Calculated properties

Calculations on a surface Ga atom (bonded to 3 N, and to W of the adsorbate; level with the adsorbate-free surface's top heavy atom) beside intact adsorbed W(CO)6 on clean (10-10) surface of GaN (coverage 1.01 per nm²) with r2SCAN ΔSCF on r2SCAN+rVV10 geometries (remark: its lab check passed, but had no case like this; at best metastable, as a reacted form is lower) yield a gallium 2p3/2 core-electron binding energy shift (ΔCEBE) from the same level in the substrate of 0.96 eV, an initial-state contribution to the substrate-referenced gallium 2p3/2 binding-energy shift of 1.18 eV and a final-state contribution to the Ga 2p3/2 core-level shift relative to the substrate peak of -0.22 eV.